* m-HfO₂, Lu–W complex (Lu_Hf–W_Hf), charge -1, spin 1, about C1 symmetry, nucleus: Hf with 7 O at 2.04 to 2.24 Å, 3.41 Å from the atom with the most spin: HSE06 (remark: hardly checked against measurements for such a metal; the isotropic part lacks core polarization) principal ¹⁷⁷Hf hyperfine value (smallest in size) 7.85 MHz, principal ¹⁷⁷Hf hyperfine value (middle in size) 8.31 MHz, principal ¹⁷⁷Hf hyperfine value (largest in size) 8.87 MHz